Relaxed structures from a DFT study of Ge at the Σ9 (221)[1-10] symmetric tilt grain boundary in bcc Mo

They can include metastable forms and reference structures, such as a clean host or a free molecule. Learned potentials proposed many of the starting structures, and made any amorphous part.

A periodic cell (1 Ge and 143 Mo atoms), relaxed in r2SCAN with the first 21 atoms held:
144
Lattice="6.6838 6.6838 0 -6.6838 6.6838 0 0 0 25.7116" pbc="T T T"
Mo -2.228 5.874 0.525
Mo 2.228 5.874 0.525
Mo 0 12.558 0.525
Mo 0 4.36 0.55
Mo -2.228 11.044 0.55
Mo 2.228 11.044 0.55
Mo -2.228 2.847 0.97
Mo 2.228 2.847 0.97
Mo 0 9.531 0.97
Mo 0 1.44 1.784
Mo -2.228 8.124 1.784
Mo 2.228 8.124 1.784
Mo -2.228 5.255 23.908
Mo 2.228 5.255 23.908
Mo 0 11.939 23.908
Mo -4.456 6.87 24.622
Mo 0 6.87 24.622
Mo 4.456 6.87 24.622
Mo 0 1.664 24.924
Mo -2.228 8.348 24.924
Mo 2.228 8.348 24.924
Mo -4.455 6.614 2.282
Mo 0.001 6.614 2.282
Mo 4.456 6.613 2.283
Mo -2.228 5.051 2.841
Mo 2.228 5.05 2.84
Mo 0.001 11.735 2.841
Mo -0.001 3.603 3.253
Mo -2.226 10.286 3.252
Mo 2.228 10.287 3.253
Mo -4.455 8.807 3.808
Mo 0 8.807 3.807
Mo 4.457 8.806 3.807
Mo 0.001 0.654 4.371
Mo -2.228 7.338 4.371
Mo 2.227 7.34 4.372
Mo -4.456 5.838 4.88
Mo 0.001 5.836 4.879
Mo 4.456 5.836 4.879
Mo -2.23 4.347 5.395
Mo 2.228 4.345 5.394
Mo 0.001 11.031 5.395
Mo -0.001 2.863 5.923
Mo -2.226 9.546 5.923
Mo 2.229 9.546 5.922
Mo -4.456 8.066 6.446
Mo -0.003 8.064 6.446
Mo 4.459 8.063 6.446
Mo -2.224 6.572 6.98
Mo 2.228 6.572 6.979
Mo -0.002 13.257 6.98
Mo -4.455 5.096 7.511
Mo 0.002 5.091 7.502
Mo 4.456 5.091 7.502
Mo -2.23 3.599 8.023
Mo 2.228 3.598 8.022
Mo 0.004 10.283 8.023
Mo -0.001 2.124 8.543
Mo -2.227 8.808 8.544
Mo 2.228 8.815 8.531
Mo -4.455 7.304 9.082
Mo 0.006 7.311 9.084
Mo 4.452 7.311 9.084
Mo -2.219 5.832 9.602
Mo 2.228 5.84 9.587
Mo -0.009 12.517 9.601
Mo 0.003 4.356 10.155
Mo -2.23 11.04 10.155
Mo 2.228 11.043 10.169
Mo 2.229 2.867 10.648
Mo -2.233 2.868 10.652
Mo 0.004 9.552 10.652
Mo 2.23 8.124 11.039
Mo 0.005 1.448 11.057
Mo -2.229 8.13 11.058
Mo -4.456 6.506 11.761
Mo 0.03 6.521 11.778
Mo 4.426 6.521 11.777
Mo -2.207 5.045 12.079
Mo 2.228 5.046 12.079
Mo -0.02 11.73 12.078
Mo -0.007 0.792 13.382
Mo -2.228 2.324 13.417
Mo 2.229 2.313 13.399
Ge 2.227 7.405 13.369
Mo -2.221 7.477 13.382
Mo 0.002 9.008 13.418
Mo -0.041 3.81 13.801
Mo -2.19 10.494 13.798
Mo 2.228 10.482 13.828
Mo -2.244 5.229 14.653
Mo 2.228 5.191 14.656
Mo 0.013 11.913 14.653
Mo -4.456 6.734 15.126
Mo 0.036 6.739 15.089
Mo 4.42 6.739 15.091
Mo 0.002 1.618 15.694
Mo -2.232 8.302 15.695
Mo 2.227 8.306 15.687
Mo -2.231 3.062 16.105
Mo 2.227 3.052 16.113
Mo 0.002 9.746 16.106
Mo -4.457 4.541 16.662
Mo -0.008 4.545 16.655
Mo 4.462 4.546 16.655
Mo -2.217 6.022 17.213
Mo 2.226 6.02 17.228
Mo -0.014 12.706 17.214
Mo -4.457 7.509 17.731
Mo 0.005 7.518 17.719
Mo 4.449 7.519 17.72
Mo -0.001 2.332 18.24
Mo -2.23 9.016 18.24
Mo 2.227 9.012 18.251
Mo -2.231 3.812 18.773
Mo 2.227 3.812 18.769
Mo 0.001 10.497 18.774
Mo -4.457 5.298 19.288
Mo -0.002 5.298 19.295
Mo 4.454 5.299 19.294
Mo -0.006 0.107 19.83
Mo -2.224 6.791 19.83
Mo 2.227 6.788 19.828
Mo -0.001 8.274 20.349
Mo 4.457 8.275 20.349
Mo -4.456 8.274 20.353
Mo -0.001 3.086 20.869
Mo -2.229 9.77 20.869
Mo 2.227 9.77 20.873
Mo -2.23 4.564 21.387
Mo 2.227 4.562 21.387
Mo 0.001 11.247 21.386
Mo -4.457 6.065 21.933
Mo 0 6.062 21.936
Mo 4.454 6.063 21.936
Mo -0.001 0.858 22.446
Mo -2.228 7.541 22.446
Mo 2.227 7.542 22.444
Mo -2.228 2.338 23.014
Mo 2.227 2.339 23.012
Mo -0.002 9.022 23.015
Mo -0.002 3.826 23.494
Mo -2.229 10.51 23.493
Mo 2.227 10.509 23.492

A periodic cell (1 Ge and 144 Mo atoms), relaxed in r2SCAN with the first 21 atoms held:
145
Lattice="6.6838 6.6838 0 -6.6838 6.6838 0 0 0 25.7116" pbc="T T T"
Mo -2.228 5.874 0.525
Mo 2.228 5.874 0.525
Mo 0 12.558 0.525
Mo 0 4.36 0.55
Mo -2.228 11.044 0.55
Mo 2.228 11.044 0.55
Mo -2.228 2.847 0.97
Mo 2.228 2.847 0.97
Mo 0 9.531 0.97
Mo 0 1.44 1.784
Mo -2.228 8.124 1.784
Mo 2.228 8.124 1.784
Mo -2.228 5.255 23.908
Mo 2.228 5.255 23.908
Mo 0 11.939 23.908
Mo -4.456 6.87 24.622
Mo 0 6.87 24.622
Mo 4.456 6.87 24.622
Mo 0 1.664 24.924
Mo -2.228 8.348 24.924
Mo 2.228 8.348 24.924
Mo -4.456 6.603 2.261
Mo 0.001 6.602 2.261
Mo 4.457 6.602 2.263
Mo -2.228 5.033 2.824
Mo 2.227 5.032 2.82
Mo 0.002 11.716 2.82
Mo -0.003 3.588 3.236
Mo -2.228 10.271 3.232
Mo 2.232 10.272 3.236
Mo -4.458 8.785 3.783
Mo 0.003 8.785 3.783
Mo 4.457 8.788 3.782
Mo 0 0.629 4.346
Mo -2.229 7.311 4.343
Mo 2.228 7.314 4.345
Mo -4.457 5.804 4.848
Mo 0.001 5.805 4.849
Mo 4.456 5.812 4.84
Mo -2.228 4.317 5.366
Mo 2.22 4.31 5.357
Mo 0.007 10.993 5.357
Mo -0.006 2.826 5.89
Mo -2.228 9.507 5.877
Mo 2.235 9.509 5.89
Mo -4.463 8.019 6.406
Mo 0.007 8.019 6.406
Mo 4.456 8.034 6.411
Mo -2.228 6.516 6.935
Mo 2.228 6.535 6.938
Mo 0 13.219 6.938
Mo 4.457 5.062 7.412
Mo -4.459 5.04 7.472
Mo 0.005 5.039 7.473
Mo -2.228 3.548 7.994
Mo 2.215 3.546 7.96
Mo 0.014 10.23 7.96
Mo -2.227 8.738 8.426
Mo 0 2.071 8.507
Mo 2.228 8.754 8.506
Mo -4.471 7.24 9.031
Mo 0.016 7.24 9.031
Mo 4.456 7.274 9.036
Mo -2.228 5.727 9.54
Mo 2.221 5.79 9.561
Mo 0.007 12.473 9.56
Mo -2.226 11.026 9.877
Mo 0.014 4.296 10.148
Mo 2.215 10.98 10.147
Mo -2.229 2.809 10.604
Mo 2.216 2.783 10.565
Mo 0.011 9.466 10.565
Mo -2.229 7.875 10.896
Mo 0.011 1.395 11.037
Mo 2.218 8.08 11.038
Mo 4.457 6.512 11.713
Mo -4.47 6.414 11.799
Mo 0.015 6.415 11.797
Mo -2.226 4.976 12.08
Mo 2.277 4.984 12.071
Ge -2.228 10.06 12.116
Mo -0.048 11.668 12.071
Mo -0.018 0.819 13.386
Mo -2.228 2.334 13.428
Mo 2.179 2.354 13.432
Mo 2.247 7.502 13.385
Mo -2.226 7.626 13.378
Mo 0.05 9.04 13.433
Mo -0.011 3.869 13.872
Mo 2.237 10.552 13.872
Mo -2.228 10.649 14.415
Mo -2.229 5.312 14.629
Mo 2.18 5.304 14.71
Mo 0.046 11.989 14.711
Mo -4.448 6.806 15.161
Mo -0.007 6.808 15.161
Mo 4.456 6.825 15.181
Mo 0.002 1.673 15.711
Mo 2.225 8.356 15.71
Mo -2.228 8.342 15.757
Mo -2.229 3.125 16.13
Mo 2.19 3.111 16.193
Mo 0.038 9.794 16.193
Mo -4.437 4.598 16.698
Mo -0.02 4.599 16.698
Mo 4.455 4.628 16.821
Mo -2.229 6.061 17.249
Mo 2.216 6.081 17.276
Mo 0.01 12.764 17.276
Mo -4.455 7.57 17.771
Mo -0.002 7.57 17.77
Mo 4.455 7.59 17.773
Mo -0.014 2.374 18.286
Mo -2.229 9.05 18.309
Mo 2.239 9.057 18.286
Mo -2.228 3.865 18.809
Mo 2.21 3.854 18.824
Mo 0.017 10.539 18.824
Mo -4.455 5.335 19.33
Mo -0.003 5.335 19.33
Mo 4.455 5.345 19.352
Mo 0.001 0.148 19.867
Mo -2.228 6.826 19.865
Mo 2.225 6.832 19.867
Mo -4.459 8.305 20.386
Mo 0.003 8.306 20.386
Mo 4.456 8.31 20.392
Mo -0.007 3.116 20.899
Mo -2.229 9.799 20.902
Mo 2.233 9.799 20.899
Mo -2.229 4.588 21.409
Mo 2.226 4.587 21.415
Mo 0.001 11.271 21.415
Mo -4.456 6.085 21.958
Mo -0.001 6.085 21.957
Mo 4.455 6.087 21.96
Mo 0 0.875 22.465
Mo -2.229 7.558 22.465
Mo 2.226 7.559 22.465
Mo -2.228 2.356 23.034
Mo 2.227 2.355 23.029
Mo 0 9.039 23.028
Mo -0.002 3.835 23.511
Mo -2.229 10.517 23.514
Mo 2.228 10.518 23.511

A periodic cell (1 Ge and 143 Mo atoms), relaxed in r2SCAN with the first 21 atoms held:
144
Lattice="6.6838 6.6838 0 -6.6838 6.6838 0 0 0 25.7116" pbc="T T T"
Mo -2.228 5.874 0.525
Mo 2.228 5.874 0.525
Mo 0 12.558 0.525
Mo 0 4.36 0.55
Mo -2.228 11.044 0.55
Mo 2.228 11.044 0.55
Mo -2.228 2.847 0.97
Mo 2.228 2.847 0.97
Mo 0 9.531 0.97
Mo 0 1.44 1.784
Mo -2.228 8.124 1.784
Mo 2.228 8.124 1.784
Mo -2.228 5.255 23.908
Mo 2.228 5.255 23.908
Mo 0 11.939 23.908
Mo -4.456 6.87 24.622
Mo 0 6.87 24.622
Mo 4.456 6.87 24.622
Mo 0 1.664 24.924
Mo -2.228 8.348 24.924
Mo 2.228 8.348 24.924
Mo -4.455 6.613 2.277
Mo 0 6.615 2.279
Mo 4.455 6.614 2.277
Mo -2.228 5.052 2.842
Mo 2.228 5.053 2.842
Mo 0.001 11.736 2.843
Mo -2.226 10.287 3.249
Mo 2.227 10.286 3.249
Mo 0.001 3.605 3.252
Mo -4.457 8.809 3.808
Mo -0.001 8.808 3.808
Mo 4.457 8.809 3.809
Mo 0 0.658 4.362
Mo -2.231 7.339 4.369
Mo 2.228 7.339 4.369
Mo -4.458 5.839 4.884
Mo -0.001 5.837 4.88
Mo 4.458 5.839 4.883
Mo -2.233 4.345 5.393
Mo 2.232 4.345 5.394
Mo -0.001 11.029 5.396
Mo -0.001 2.864 5.927
Mo -2.23 9.546 5.925
Mo 2.229 9.546 5.924
Mo -4.461 8.066 6.445
Mo -0.001 8.062 6.442
Mo 4.458 8.066 6.445
Mo -2.233 6.573 6.984
Mo 2.232 6.573 6.984
Mo -0.001 13.257 6.987
Mo -4.462 5.091 7.515
Mo 0 5.088 7.499
Mo 4.463 5.092 7.516
Mo -2.242 3.606 8.033
Mo 2.24 3.605 8.033
Mo -0.001 10.282 8.009
Mo -0.001 2.134 8.54
Mo -2.234 8.803 8.531
Mo 2.233 8.803 8.53
Mo -4.465 7.318 9.087
Mo 0 7.285 9.062
Mo 4.463 7.319 9.087
Mo -2.238 5.834 9.598
Mo 2.235 5.832 9.598
Mo 0 12.543 9.593
Mo -0.001 4.359 10.175
Mo -2.192 11.047 10.181
Mo 2.188 11.046 10.182
Mo -2.249 2.891 10.649
Mo 2.247 2.89 10.65
Mo -0.002 9.498 10.591
Mo 0 1.518 11.045
Mo -2.233 8.126 11.049
Mo 2.235 8.126 11.049
Mo -4.448 6.544 11.775
Mo 0 6.509 11.751
Mo 4.447 6.547 11.774
Mo -2.247 5.046 12.095
Mo 2.246 5.045 12.095
Ge -0.002 11.58 12.088
Mo -0.001 0.735 13.305
Mo -2.218 2.312 13.408
Mo 2.217 2.312 13.408
Mo -2.209 7.477 13.38
Mo 2.208 7.476 13.38
Mo 0 9.02 13.357
Mo -0.001 3.804 13.798
Mo -2.274 10.498 13.822
Mo 2.275 10.496 13.823
Mo 0 11.895 14.626
Mo -2.216 5.224 14.658
Mo 2.217 5.224 14.658
Mo -4.439 6.734 15.111
Mo 4.438 6.736 15.111
Mo -0.001 6.755 15.129
Mo -0.001 1.609 15.64
Mo -2.224 8.311 15.693
Mo 2.223 8.312 15.693
Mo -2.223 3.058 16.097
Mo 2.222 3.058 16.097
Mo 0 9.764 16.105
Mo 0 4.538 16.66
Mo -4.463 4.554 16.651
Mo 4.463 4.554 16.652
Mo -2.228 6.021 17.221
Mo 2.225 6.021 17.221
Mo -0.002 12.722 17.217
Mo -4.46 7.524 17.72
Mo 0 7.523 17.73
Mo 4.459 7.525 17.72
Mo -0.002 2.331 18.238
Mo -2.229 9.019 18.244
Mo 2.227 9.02 18.244
Mo -2.23 3.817 18.77
Mo 2.229 3.816 18.77
Mo 0 10.503 18.771
Mo -4.459 5.306 19.293
Mo -0.001 5.301 19.294
Mo 4.456 5.305 19.293
Mo -0.001 0.109 19.828
Mo -2.231 6.795 19.829
Mo 2.23 6.795 19.829
Mo -4.455 8.279 20.353
Mo 0 8.278 20.353
Mo 4.455 8.279 20.352
Mo 0 3.087 20.863
Mo -2.228 9.773 20.867
Mo 2.226 9.774 20.867
Mo -2.228 4.564 21.387
Mo 2.227 4.565 21.387
Mo -0.001 11.251 21.387
Mo -4.457 6.065 21.933
Mo -0.001 6.064 21.932
Mo 4.455 6.065 21.933
Mo -0.001 0.861 22.446
Mo -2.229 7.543 22.446
Mo 2.227 7.543 22.446
Mo -2.228 2.34 23.007
Mo 2.227 2.34 23.008
Mo -0.001 9.023 23.008
Mo -0.001 3.826 23.494
Mo -2.229 10.51 23.492
Mo 2.227 10.51 23.493

A periodic cell (1 Ge and 143 Mo atoms), relaxed in r2SCAN with the first 21 atoms held:
144
Lattice="6.6838 6.6838 0 -6.6838 6.6838 0 0 0 25.7116" pbc="T T T"
Mo -2.228 5.874 0.525
Mo 2.228 5.874 0.525
Mo 0 12.558 0.525
Mo 0 4.36 0.55
Mo -2.228 11.044 0.55
Mo 2.228 11.044 0.55
Mo -2.228 2.847 0.97
Mo 2.228 2.847 0.97
Mo 0 9.531 0.97
Mo 0 1.44 1.784
Mo -2.228 8.124 1.784
Mo 2.228 8.124 1.784
Mo -2.228 5.255 23.908
Mo 2.228 5.255 23.908
Mo 0 11.939 23.908
Mo -4.456 6.87 24.622
Mo 0 6.87 24.622
Mo 4.456 6.87 24.622
Mo 0 1.664 24.924
Mo -2.228 8.348 24.924
Mo 2.228 8.348 24.924
Mo -4.455 6.6 2.28
Mo 0.001 6.598 2.274
Mo 4.456 6.597 2.276
Mo -2.231 5.028 2.839
Mo 2.227 5.024 2.836
Mo 0.002 11.712 2.839
Mo 2.227 10.264 3.249
Mo -0.002 3.579 3.256
Mo -2.226 10.263 3.256
Mo -4.456 8.773 3.809
Mo -0.002 8.773 3.814
Mo 4.459 8.772 3.813
Mo -0.003 0.614 4.369
Mo -2.226 7.298 4.369
Mo 2.227 7.296 4.366
Mo -4.456 5.797 4.89
Mo -0.003 5.79 4.879
Mo 4.458 5.79 4.879
Mo -2.235 4.299 5.392
Mo 2.227 4.291 5.393
Mo 0.004 10.983 5.392
Mo 0.003 2.808 5.931
Mo -2.231 9.492 5.931
Mo 2.228 9.497 5.909
Mo -4.458 7.996 6.445
Mo -0.003 8.006 6.44
Mo 4.457 8.005 6.441
Mo -2.217 6.508 7
Mo 2.227 6.496 6.958
Mo -0.013 13.193 6.999
Mo -4.456 5.026 7.516
Mo -0.016 5.018 7.501
Mo 4.472 5.017 7.501
Mo -2.227 3.524 8.033
Mo 2.228 3.513 8.023
Mo -0.002 10.208 8.033
Mo 2.227 8.759 8.448
Mo -0.011 2.046 8.534
Mo -2.219 8.73 8.533
Mo -4.457 7.224 9.104
Mo 0.028 7.21 9.116
Mo 4.425 7.211 9.115
Mo 2.227 5.673 9.539
Mo -2.232 5.756 9.617
Mo 0.002 12.439 9.617
Mo -0.031 4.242 10.182
Mo -2.197 10.927 10.183
Mo 2.227 10.964 10.178
Mo 2.226 2.759 10.624
Mo -2.268 2.774 10.673
Mo 0.036 9.457 10.674
Ge 2.227 7.889 10.799
Mo -0.022 1.373 11.035
Mo -2.208 8.058 11.034
Mo -4.454 6.426 11.843
Mo 0.04 6.414 11.877
Mo 4.417 6.415 11.875
Mo 2.229 4.942 12.035
Mo -2.223 4.969 12.102
Mo -0.005 11.655 12.103
Mo 2.231 7.741 13.229
Mo -0.001 0.858 13.37
Mo 2.23 2.388 13.422
Mo -2.22 7.543 13.369
Mo -2.189 2.423 13.491
Mo -0.035 9.107 13.491
Mo 0.005 3.907 13.846
Mo -2.233 10.592 13.843
Mo 2.229 10.626 13.86
Mo 2.229 5.403 14.547
Mo -2.227 5.336 14.657
Mo -0.001 12.02 14.658
Mo 0.014 6.836 15.122
Mo 4.446 6.836 15.122
Mo -4.454 6.825 15.154
Mo 0.012 1.693 15.697
Mo -2.239 8.377 15.696
Mo 2.229 8.368 15.654
Mo -2.224 3.146 16.111
Mo 2.229 3.158 16.09
Mo -0.002 9.83 16.111
Mo -4.455 4.618 16.678
Mo 0.018 4.63 16.652
Mo 4.439 4.63 16.653
Mo -2.224 6.092 17.229
Mo 2.228 6.095 17.195
Mo -0.004 12.776 17.229
Mo -4.455 7.588 17.741
Mo 0.002 7.591 17.727
Mo 4.454 7.591 17.727
Mo 0.002 2.396 18.248
Mo -2.23 9.08 18.248
Mo 2.228 9.072 18.238
Mo -2.223 3.872 18.778
Mo 2.229 3.875 18.773
Mo -0.005 10.556 18.777
Mo -4.456 5.353 19.3
Mo 0.005 5.355 19.291
Mo 4.45 5.355 19.291
Mo -0.001 0.158 19.834
Mo -2.226 6.842 19.834
Mo 2.228 6.84 19.827
Mo -4.455 8.321 20.357
Mo 0.002 8.318 20.355
Mo 4.455 8.318 20.355
Mo 0.001 3.125 20.872
Mo -2.229 9.81 20.872
Mo 2.227 9.809 20.87
Mo -2.226 4.597 21.386
Mo 2.228 4.598 21.385
Mo -0.002 11.281 21.386
Mo -4.457 6.09 21.937
Mo 0.001 6.091 21.936
Mo 4.455 6.091 21.936
Mo -0.001 0.881 22.449
Mo -2.228 7.565 22.449
Mo 2.227 7.565 22.447
Mo -2.228 2.357 23.009
Mo 2.228 2.357 23.011
Mo 0 9.042 23.01
Mo 0 3.838 23.493
Mo -2.229 10.521 23.494
Mo 2.227 10.52 23.493

A periodic cell (1 Ge and 143 Mo atoms), relaxed in r2SCAN with the first 21 atoms held:
144
Lattice="6.6838 6.6838 0 -6.6838 6.6838 0 0 0 25.7116" pbc="T T T"
Mo -2.228 5.874 0.525
Mo 2.228 5.874 0.525
Mo 0 12.558 0.525
Mo 0 4.36 0.55
Mo -2.228 11.044 0.55
Mo 2.228 11.044 0.55
Mo -2.228 2.847 0.97
Mo 2.228 2.847 0.97
Mo 0 9.531 0.97
Mo 0 1.44 1.784
Mo -2.228 8.124 1.784
Mo 2.228 8.124 1.784
Mo -2.228 5.255 23.908
Mo 2.228 5.255 23.908
Mo 0 11.939 23.908
Mo -4.456 6.87 24.622
Mo 0 6.87 24.622
Mo 4.456 6.87 24.622
Mo 0 1.664 24.924
Mo -2.228 8.348 24.924
Mo 2.228 8.348 24.924
Mo -4.456 6.616 2.284
Mo 0 6.615 2.284
Mo 4.455 6.616 2.285
Mo -2.227 5.051 2.842
Mo 2.228 5.053 2.842
Mo 0 11.736 2.843
Mo 0 3.602 3.253
Mo -2.227 10.287 3.255
Mo 2.228 10.286 3.255
Mo -4.456 8.808 3.813
Mo 0 8.807 3.812
Mo 4.457 8.807 3.813
Mo -0.001 0.656 4.375
Mo -2.228 7.339 4.374
Mo 2.227 7.338 4.374
Mo -4.455 5.836 4.883
Mo 0 5.836 4.885
Mo 4.456 5.836 4.883
Mo -2.229 4.345 5.399
Mo 2.228 4.344 5.398
Mo 0 11.031 5.398
Mo 0 2.86 5.934
Mo -2.227 9.547 5.928
Mo 2.228 9.548 5.928
Mo -4.456 8.065 6.451
Mo 0 8.064 6.451
Mo 4.455 8.065 6.451
Mo -2.23 6.573 6.984
Mo 2.231 6.573 6.983
Mo 0 13.254 6.987
Mo -4.458 5.094 7.512
Mo 0.001 5.087 7.506
Mo 4.46 5.094 7.512
Mo -2.228 3.596 8.029
Mo 2.229 3.596 8.029
Mo 0 10.288 8.03
Mo -2.226 8.811 8.545
Mo 2.226 8.809 8.545
Mo 0.001 2.123 8.56
Mo -4.464 7.313 9.093
Mo 0 7.312 9.084
Mo 4.465 7.314 9.094
Mo -2.223 5.828 9.594
Mo 2.224 5.827 9.594
Mo 0.001 12.527 9.619
Mo 0.001 4.347 10.159
Mo -2.215 11.04 10.166
Mo 2.215 11.041 10.166
Mo -2.223 2.864 10.667
Mo 2.222 2.865 10.668
Mo 0 9.583 10.675
Mo 0.002 1.432 11.139
Mo -2.221 8.135 11.051
Mo 2.224 8.136 11.051
Mo 4.426 6.509 11.75
Mo -4.423 6.51 11.75
Mo 0 6.542 11.763
Mo -2.223 5.046 12.071
Mo 2.224 5.048 12.073
Mo 0 11.721 12.162
Mo -2.221 2.298 13.401
Mo 2.222 2.299 13.402
Mo -2.226 7.488 13.383
Mo 2.227 7.486 13.382
Mo -0.001 9.025 13.438
Mo 0 0.646 13.472
Mo -2.28 10.49 13.731
Mo 2.277 10.487 13.733
Mo -0.001 3.773 13.763
Mo -2.211 5.215 14.63
Mo 2.209 5.214 14.632
Ge 0.001 11.74 14.752
Mo -4.471 6.722 15.065
Mo 0 6.711 15.113
Mo 4.47 6.721 15.064
Mo 0 1.678 15.696
Mo -2.236 8.276 15.707
Mo 2.235 8.275 15.706
Mo -2.236 3.062 16.096
Mo 2.235 3.062 16.097
Mo -0.001 9.657 16.168
Mo -4.489 4.548 16.596
Mo 4.489 4.549 16.595
Mo -0.001 4.551 16.654
Mo -2.24 6.013 17.207
Mo 2.238 6.013 17.207
Mo -0.002 12.734 17.23
Mo -4.464 7.525 17.716
Mo 0 7.492 17.736
Mo 4.463 7.524 17.716
Mo -0.001 2.335 18.243
Mo -2.238 9.006 18.247
Mo 2.236 9.006 18.247
Mo -2.247 3.818 18.754
Mo 2.245 3.818 18.753
Mo -0.001 10.494 18.771
Mo -4.46 5.298 19.285
Mo 0 5.293 19.294
Mo 4.458 5.298 19.286
Mo -0.001 0.104 19.824
Mo -2.233 6.789 19.821
Mo 2.231 6.79 19.821
Mo -4.459 8.274 20.349
Mo 4.46 8.274 20.349
Mo 0 8.271 20.352
Mo 0 3.086 20.857
Mo -2.228 9.769 20.863
Mo 2.226 9.77 20.863
Mo -2.232 4.56 21.385
Mo 2.231 4.56 21.386
Mo -0.001 11.246 21.384
Mo -4.457 6.063 21.927
Mo -0.001 6.062 21.932
Mo 4.456 6.062 21.926
Mo 0 0.858 22.447
Mo -2.229 7.54 22.443
Mo 2.229 7.54 22.443
Mo -2.228 2.34 23.004
Mo 2.226 2.34 23.006
Mo 0 9.022 23.007
Mo -0.001 3.827 23.491
Mo -2.228 10.508 23.494
Mo 2.226 10.508 23.493

A periodic cell (1 Ge and 143 Mo atoms), relaxed in r2SCAN with the first 21 atoms held:
144
Lattice="6.6838 6.6838 0 -6.6838 6.6838 0 0 0 25.7116" pbc="T T T"
Mo -2.228 5.874 0.525
Mo 2.228 5.874 0.525
Mo 0 12.558 0.525
Mo 0 4.36 0.55
Mo -2.228 11.044 0.55
Mo 2.228 11.044 0.55
Mo -2.228 2.847 0.97
Mo 2.228 2.847 0.97
Mo 0 9.531 0.97
Mo 0 1.44 1.784
Mo -2.228 8.124 1.784
Mo 2.228 8.124 1.784
Mo -2.228 5.255 23.908
Mo 2.228 5.255 23.908
Mo 0 11.939 23.908
Mo -4.456 6.87 24.622
Mo 0 6.87 24.622
Mo 4.456 6.87 24.622
Mo 0 1.664 24.924
Mo -2.228 8.348 24.924
Mo 2.228 8.348 24.924
Mo -4.456 6.615 2.269
Mo 0 6.611 2.277
Mo 4.456 6.612 2.277
Mo 2.228 5.045 2.84
Mo -2.229 5.05 2.844
Mo 0.001 11.734 2.844
Mo -0.002 3.598 3.25
Mo -2.226 10.283 3.25
Mo 2.228 10.284 3.25
Mo -4.455 8.8 3.811
Mo -0.001 8.802 3.805
Mo 4.459 8.803 3.804
Mo 0 0.647 4.369
Mo -2.229 7.331 4.37
Mo 2.228 7.331 4.369
Mo -4.456 5.83 4.878
Mo 0.005 5.831 4.881
Mo 4.452 5.832 4.881
Mo -2.227 4.337 5.387
Mo 2.228 4.335 5.389
Mo -0.001 11.021 5.387
Mo -0.006 2.859 5.929
Mo -2.221 9.542 5.929
Mo 2.228 9.535 5.91
Mo -4.456 8.06 6.436
Mo -0.003 8.054 6.442
Mo 4.459 8.055 6.443
Mo -2.225 6.567 6.97
Mo 2.229 6.569 6.99
Mo -0.002 13.251 6.969
Mo -4.455 5.076 7.499
Mo 0.009 5.085 7.502
Mo 4.45 5.085 7.502
Mo -2.241 3.59 8.022
Mo 2.23 3.585 8.024
Mo 0.014 10.273 8.02
Mo 0.014 2.114 8.529
Mo -2.238 8.798 8.529
Mo 2.228 8.8 8.52
Mo -4.455 7.28 9.073
Mo -0.013 7.289 9.081
Mo 4.47 7.288 9.081
Mo -2.222 5.828 9.571
Mo 2.229 5.84 9.607
Mo -0.004 12.511 9.571
Mo 0 4.349 10.162
Mo -2.225 11.032 10.163
Ge 2.23 10.991 10.22
Mo -2.182 2.827 10.617
Mo 2.229 2.881 10.645
Mo -0.042 9.511 10.619
Mo 2.23 8.151 11.044
Mo 0.009 1.442 11.05
Mo -2.232 8.125 11.051
Mo -4.454 6.556 11.748
Mo -0.028 6.479 11.796
Mo 4.486 6.482 11.792
Mo -2.316 5.01 12.035
Mo 0.092 11.693 12.034
Mo 2.23 5.043 12.083
Mo -0.005 0.808 13.373
Mo -2.237 2.322 13.401
Mo 2.227 2.323 13.409
Mo -2.224 7.495 13.374
Mo 2.229 7.492 13.377
Mo 0.005 9.005 13.402
Mo -0.008 3.842 13.787
Mo -2.225 10.526 13.787
Mo 2.225 10.501 13.936
Mo -2.213 5.238 14.63
Mo 2.225 5.236 14.647
Mo -0.02 11.921 14.63
Mo -4.458 6.753 15.12
Mo 0.004 6.752 15.138
Mo 4.449 6.751 15.137
Mo -0.002 1.632 15.687
Mo -2.23 8.315 15.689
Mo 2.225 8.31 15.7
Mo -2.218 3.078 16.108
Mo 2.226 3.081 16.101
Mo -0.014 9.763 16.109
Mo -4.458 4.564 16.649
Mo 0 4.561 16.663
Mo 4.451 4.56 16.663
Mo -2.232 6.031 17.222
Mo 2.226 6.031 17.228
Mo -0.002 12.715 17.221
Mo -4.458 7.533 17.728
Mo -0.003 7.534 17.734
Mo 4.454 7.534 17.733
Mo -0.001 2.341 18.246
Mo -2.233 9.025 18.246
Mo 2.226 9.029 18.247
Mo -2.231 3.827 18.775
Mo 2.225 3.827 18.777
Mo -0.001 10.511 18.775
Mo -4.459 5.311 19.296
Mo -0.004 5.309 19.298
Mo 4.455 5.309 19.298
Mo -0.001 0.118 19.832
Mo -2.231 6.802 19.832
Mo 2.227 6.802 19.835
Mo -4.457 8.284 20.355
Mo -0.002 8.284 20.356
Mo 4.456 8.284 20.355
Mo -0.001 3.094 20.871
Mo -2.23 9.779 20.87
Mo 2.226 9.778 20.872
Mo -2.229 4.569 21.39
Mo 2.226 4.571 21.39
Mo -0.001 11.253 21.39
Mo -4.457 6.068 21.935
Mo -0.001 6.07 21.936
Mo 4.455 6.07 21.936
Mo -0.001 0.862 22.447
Mo -2.23 7.546 22.447
Mo 2.226 7.547 22.448
Mo -2.228 2.343 23.012
Mo 2.228 2.343 23.011
Mo -0.002 9.027 23.012
Mo -0.002 3.828 23.495
Mo -2.23 10.511 23.495
Mo 2.226 10.511 23.494
